crystal  case  method  remark  result
amorphous oxide with a metal composition of In:Ga:Zn = 3:1:1  In atom (bonded to 5 O; 2.47 Å from the defect) at an O vacancy (charge +2; the missing O was bonded to 4 In; nearest metals In at 2.2 Å, In at 2.4 Å, In at 2.5 Å, In at 2.8 Å and Zn at 3.3 Å)  LAK on r²SCAN geometries  such values missed their lab check, which had only other elements; a learned potential made the glass; includes a lasting rearrangement of the glass  ¹¹⁵In nuclear quadrupole coupling constant (C_Q) 167 MHz
a-InGaZnO4 (low density, 5.53 g/cc)  In atom (bonded to 5 O; to 4 O without the defect; 2.72 Å from the defect) at an O vacancy with one H 2.5 Å away (charge -1; as H on metal; the missing O was bonded to 4 In; the metals nearest to the vacant site are In at 1.9 Å, In at 2.0 Å, In at 2.5 Å, In at 2.7 Å and Ga at 3.6 Å)  HSE06 on r²SCAN geometries  such values missed their lab check, which had only other elements; a learned potential made the glass; metals trap two of the electrons, and in HSE06 such forms are almost never as stable as charge +1; includes a lasting rearrangement of the glass; the sign means little, as η is near 1  ¹¹⁵In nuclear quadrupole coupling constant (C_Q) 181 MHz
In-Zn-O in the amorphous phase (In:Zn at. ratio 5:1)  In atom (bonded to 5 O and 1 H; to 6 O without the defect; 2.09 Å from the defect) at an O vacancy holding two H (charge +2; as one H on metal and a hydroxyl; the missing O was bonded to 3 In; nearest metals In at 1.9 Å, In at 2.2 Å, In at 2.7 Å, In at 3.1 Å and In at 3.3 Å)  r2SCAN meta-GGA  such values missed their lab check, which had only other elements; a learned potential made the glass; the sign means little, as η is near 1  ¹¹⁵In nuclear quadrupole coupling constant (C_Q) 114 MHz; asymmetry parameter of the nuclear quadrupole interaction 0.96
In-Zn-O in the amorphous phase (In:Zn at. ratio 1:1)  In atom (bonded to 4 O; to 5 O without the defect; 1.94 Å from the defect) at an O vacancy (charge +2; the missing O was bonded to 1 In and 3 Zn; nearest metals In at 1.9 Å, Zn at 2.2 Å, Zn at 2.6 Å, Zn at 3.0 Å and Zn at 3.3 Å)  LAK on r²SCAN geometries  such values missed their lab check, which had only other elements; a learned potential made the glass; includes a lasting rearrangement of the glass  ¹¹⁵In nuclear quadrupole coupling constant (C_Q) 330 MHz
In-Ga-O in the amorphous phase (In:Ga at. ratio 1:5)  In atom (bonded to 5 O; 3.88 Å from the defect) at an O vacancy (charge +2; the missing O was bonded to 1 In and 2 Ga; nearest metals Ga at 1.9 Å, In at 2.2 Å, Ga at 2.3 Å, Ga at 3.2 Å and Ga at 3.3 Å)  HSE06 on r²SCAN geometries  such values missed their lab check, which had only other elements; a learned potential made the glass; the sign means little, as η is near 1  ¹¹⁵In nuclear quadrupole coupling constant (C_Q) 211 MHz
In-Ga-O in the amorphous phase (In:Ga at. ratio 2:1)  In atom (bonded to 6 O; 2.77 Å from the defect) at an O vacancy (charge +2; the missing O was bonded to 2 In and 1 Ga; nearest metals Ga at 2.6 Å, In at 2.6 Å, In at 2.8 Å, In at 3.2 Å and In at 3.4 Å)  HSE06 on r²SCAN geometries  such values missed their lab check, which had only other elements; a learned potential made the glass; includes a lasting rearrangement of the glass  ¹¹⁵In nuclear quadrupole coupling constant (C_Q) 316 MHz
amorphous oxide with a metal composition of In:Ga:Zn = 2:1:2  In atom (bonded to 5 O at 2.04 to 2.22 Å), pristine, quenched model 5  LAK on r²SCAN geometries  such values missed their lab check, which had only other elements; a learned potential made the glass  ¹¹⁵In nuclear quadrupole coupling constant (C_Q) 110 MHz
amorphous In-Ga-Zn oxide (In:Ga:Zn = 2:3:1)  In atom (bonded to 6 O at 2.08 to 2.30 Å), defect-free, quenched sample 5  LAK on r²SCAN geometries  such values missed their lab check, which had only other elements; a learned potential made the glass; the sign means little, as η is near 1  ¹¹⁵In nuclear quadrupole coupling constant (C_Q) -255 MHz
amorphous oxide with a metal composition of In:Ga:Zn = 3:2:1  In atom (with a share of the trapped electrons; neighbours O at 2.11, 2.13, 2.14, 2.16 and 2.46 Å; nearest metal In at 2.96 Å; 2.21 Å from the defect) at an O vacancy with one H 2.0 Å away (charge -1; as H on metal; the missing O was bonded to 3 In and 1 Ga; the metals nearest to the vacant site are Ga at 1.8 Å, In at 1.8 Å, In at 2.2 Å, In at 2.4 Å and Ga at 3.8 Å)  r2SCAN meta-GGA  such values missed their lab check, which had only other elements; a learned potential made the glass; it may ionize in a larger cell; metals trap two of the electrons, and in HSE06 such forms are almost never as stable as charge +1  ¹¹⁵In nuclear quadrupole coupling constant (C_Q) 147 MHz; asymmetry parameter of the nuclear quadrupole interaction 0.77
In-Zn-O in the amorphous phase (In:Zn at. ratio 2:1)  In atom (bonded to 5 O and 1 H; to 6 O without the defect; 2.15 Å from the defect) at an O vacancy holding one H (charge +1; as H on metal; the missing O was bonded to 3 In; nearest metals In at 2.0 Å, In at 2.3 Å, In at 2.4 Å, In at 3.1 Å and In at 3.2 Å)  r2SCAN meta-GGA  such values missed their lab check, which had only other elements; a learned potential made the glass; the structure isn't a minimum in HSE06  ¹¹⁵In nuclear quadrupole coupling constant (C_Q) -164 MHz; asymmetry parameter of the nuclear quadrupole interaction 0.55
amorphous oxide with a metal composition of In:Ga:Zn = 10:1:1  In atom (bonded to 6 O; 2.76 Å from the defect) at interstitial H (charge -1; as a hydroxyl; nearest metals In at 2.7 Å, In at 2.8 Å, Zn at 2.9 Å, In at 3.2 Å and In at 3.3 Å)  r2SCAN meta-GGA  such values missed their lab check, which had only other elements; a learned potential made the glass; it may ionize in a larger cell; metals trap two of the electrons, and in HSE06 such forms are almost never as stable as charge +1  ¹¹⁵In nuclear quadrupole coupling constant (C_Q) 254 MHz; asymmetry parameter of the nuclear quadrupole interaction 0.85
In-Ga-O in the amorphous phase (In:Ga at. ratio 1:1)  In atom (bonded to 5 O; 3.44 Å from the defect) at interstitial H (charge -1; as a hydroxyl; nearest metals Ga at 2.3 Å, Ga at 2.5 Å, In at 2.5 Å, In at 3.2 Å and In at 3.2 Å)  r2SCAN meta-GGA  such values missed their lab check, which had only other elements; a learned potential made the glass; metals trap two of the electrons, and in HSE06 such forms are almost never as stable as charge +1; includes a lasting rearrangement of the glass  ¹¹⁵In nuclear quadrupole coupling constant (C_Q) 199 MHz; asymmetry parameter of the nuclear quadrupole interaction 0.84
In-Ga-O in the amorphous phase (In:Ga at. ratio 3:1)  In atom (bonded to 6 O; 3.58 Å from the defect) at an O vacancy holding two H (charge +2; as one H on metal and a hydroxyl; the missing O was bonded to 3 In and 1 Ga; nearest metals Ga at 2.0 Å, In at 2.1 Å, In at 2.2 Å, In at 2.4 Å and In at 3.6 Å)  LAK on r²SCAN geometries  such values missed their lab check, which had only other elements; a learned potential made the glass; the sign means little, as η is near 1  ¹¹⁵In nuclear quadrupole coupling constant (C_Q) 213 MHz
amorphous In-Ga-Zn oxide (In:Ga:Zn = 4:1:1)  In atom (bonded to 5 O and 1 H; to 6 O without the defect; 2.06 Å from the defect) at an O vacancy holding two H (charge +2; as one H on metal and a hydroxyl; the missing O was bonded to 3 In and 1 Zn; nearest metals In at 2.1 Å, In at 2.3 Å, Zn at 2.3 Å, In at 2.6 Å and Ga at 3.3 Å)  HSE06 on r²SCAN geometries  such values missed their lab check, which had only other elements; a learned potential made the glass  ¹¹⁵In nuclear quadrupole coupling constant (C_Q) 147 MHz
amorphous oxide with a metal composition of In:Ga:Zn = 1:4:1  In atom (bonded to 5 O; to 6 O without the defect; 2.36 Å from the defect) at an O vacancy (charge +2; the missing O was bonded to 1 In, 2 Ga and 1 Zn; nearest metals In at 2.4 Å, Ga at 2.5 Å, Zn at 2.7 Å, Ga at 2.8 Å and Zn at 3.2 Å)  r2SCAN meta-GGA  such values missed their lab check, which had only other elements; a learned potential made the glass; includes a lasting rearrangement of the glass  ¹¹⁵In nuclear quadrupole coupling constant (C_Q) -366 MHz; asymmetry parameter of the nuclear quadrupole interaction 0.89
amorphous In2O3 (a-In2O3)  In atom (bonded to 5 O; 3.33 Å from the defect) at interstitial H (charge -1; as H on metal; nearest metals In at 2.0 Å, In at 2.1 Å, In at 2.4 Å, In at 2.8 Å and In at 3.3 Å)  r2SCAN meta-GGA  such values missed their lab check, which had only other elements; a learned potential made the glass; usually not the lowest form at this charge  ¹¹⁵In nuclear quadrupole coupling constant (C_Q) 211 MHz; asymmetry parameter of the nuclear quadrupole interaction 0.60